Calculated properties

When Chevrel-phase TlMo₆S₈ is calculated with r²SCAN, the degree of current spin polarization (negative when minority-spin dominated) is 0.0 %, the minimum plasma energy ħω_p over all directions is 1.37 eV, the largest principal value of the plasma frequency tensor is 1.42 eV, the resistivity–mean free path product is 40.1 10⁻¹⁶ Ω m², the ρλ along the best axis is 39.0 10⁻¹⁶ Ω m² and the ρ0λ along the worst transport axis is 42.6 10⁻¹⁶ Ω m².
We ran r²SCAN on Pt₈Si (space group Cmmm, orthorhombic) and found that its heat of formation is -0.25 eV atom⁻¹.
We ran HSE on Li₂TiO₃ (space group Pmmn, orthorhombic) and found that its magnetization M is 0.00 μB/atom.
When PbI₂ (space group P2₁/c, monoclinic) is calculated with HSE, the calculated direct band gap is 2.88 eV. Measurements on PbI2 (P-3m1) find a band gap of 2.4 eV.
When Ba3I5Cl (space group Amm2) is calculated with DD-r2SCANH with spin-orbit coupling, the calculated bandgap is 4.68 eV.
When Cs₃LaI₄Br₂ (space group P-4, tetragonal) is calculated with r2SCAN+rVV10, the atomic volume is 45.3 Å^3/atom.
When NaLiSr2H6 (space group Fm-3m) is calculated with r2SCAN+rVV10, the calculated bandgap is 2.29 eV.
When LiSi₂N₃ (space group Cmc2₁, orthorhombic) is calculated with BEEF-vdW, the atomic volume is 9.8 Å^3/atom.
When NaAlSnS₄ (space group I-4, tetragonal) (no spin) is calculated with r²SCAN, the heat of formation is -0.99 eV atom⁻¹.
We ran r²SCAN on HfZrN (space group Cmmm) and found that its crystal density is 9.97 g/cm^3, its decomposition energy (negative if stable) is 9 meV atom⁻¹, its cohesive energy is 6.98 eV atom⁻¹ and its density of states at the Fermi level is 0.41 per eV per atom.
We ran HSE on SrZnSn₂O₆ (space group R3, rhombohedral) and found that its atomic volume is 12.4 Å^3/atom.
When Pt₃P₂S₈ (space group P-3m1, trigonal) is calculated with r2SCAN+D4, the atomic volume is 24.0 Å^3/atom.
We ran G0W0 with spin-orbit coupling on NaCaSbF₆ (space group P3, trigonal) and found that its calculated bandgap is 7.59 eV.
We ran r2SCAN+rVV10 on I-Cu₂WS₄ and found that its εs is 6.7.
We ran r²SCAN on NaWNF₄ (space group Cc, monoclinic) and found that its magnetization M is 0.00 μB/atom.
We ran r2SCAN+D4 on Bi(TeO₃)F (space group P2₁, monoclinic) and found that its lowest Γ-point optical vibrational wavenumber is 67 cm^-1, its highest phonon frequency at Γ with the non-analytical term correction is 785 cm^-1 and its minimum eigenvalue of the static dielectric tensor is 13.80.
When Th₂Ge (space group I4/mcm, tetragonal) is calculated with r²SCAN, the r2SCAN plasma frequency is 3.92 eV, the electrical resistivity of a square nanowire 8 nm wide at 300 K (r2SCAN) is 28.0 μΩ-cm, the ρph(77 K) from Ziman's formula with r2SCAN is 4.50 μΩ-cm, the temperature coefficient of the phonon-limited resistivity at 300 K in r2SCAN is 0.345 % per K, the τ_Drude (300 K, r2SCAN) is 14.6 fs and the resistivity anisotropy ρ_max/ρ_min (r2SCAN) is 1.53.
We ran r2SCAN+rVV10 on Cs₃InP₂ (space group Ibam, orthorhombic) and found that its calculated bandgap is 1.02 eV.
When LiBe₂BS₄ (space group I-42m, tetragonal) is calculated with r²SCAN, the heat of formation is -1.05 eV atom⁻¹.
When LiTlBeCl₆ (space group P1, triclinic) is calculated with r2SCAN+rVV10, the magnetization M is 0.00 μB/atom.
When LaTeF (space group P6₃/mmc, hexagonal) is calculated with an independent-particle absorption spectrum (r2SCAN+rVV10, shifted to HSE06's gap), the birefringence at a wavelength of 589 nm is 0.302, the refractive index at 589 nm is 2.92 and the calculated energy of the absorption threshold above the fundamental gap is 0.08 eV.
We ran HSE on KTlCu₂O₂ (space group Imm2, orthorhombic) and found that its calculated bandgap is 1.82 eV.
When Ga4P3HS (space group Pmn21) is calculated with r2SCAN+D4, the electron effective mass m* is 0.61 m₀.
We ran r2SCAN+rVV10 on KSrPS₄ (space group Pnma, orthorhombic) and found that its crystal density is 2.63 g/cm^3, its decomposition energy (negative if stable) is -17 meV atom⁻¹ and its cohesive energy is 4.04 eV atom⁻¹.